Q: What does r2SCAN+U give for LiPbCrCl6 (P-31c)?
A: The sizes of spin moments (with spin-orbit coupling, Cr) is 2.75 μB.

Task: estimate the r2SCAN+U result for Ra2MnPaO6 (I4/mmm).
Answer: sizes of spin moments (with spin-orbit coupling, Mn) 3.38 μB

Task: estimate the r2SCAN+U result for TlPuO2(CO3) (P6_3/mmc).
Answer: sizes of spin moments (with spin-orbit coupling, Pu) 2.35 μB

Task: estimate the r2SCAN result for RhPt6Zn (P4/mmm).
Answer: sizes of spin moments (with spin-orbit coupling, Rh) 0.82 μB, sizes of spin moments (with spin-orbit coupling, Pt) 0.21 μB and net spin moment (with spin-orbit coupling) 2.00 μB per formula unit

Task: estimate the r2SCAN result for EuHfO3Cl (C2/m).
Answer: sizes of spin moments (with spin-orbit coupling, Eu) 5.91 μB and net spin moment (with spin-orbit coupling) 5.98 μB per formula unit

Task: estimate the r2SCAN result for GdCdSbO (P4/nmm).
Answer: sizes of spin moments (with spin-orbit coupling, Gd) 6.84 μB

Q: What does r2SCAN+U+rVV10 give for BSCCO-2212 (BSCCO-2212) (Ccc2)?
A: The sizes of spin moments (with spin-orbit coupling, Cu) is 0.56 μB.

Q: What does r2SCAN give for Ni2RhTe2 (P21/m)?
A: The sizes of spin moments (with spin-orbit coupling, Rh) is 0.19 μB.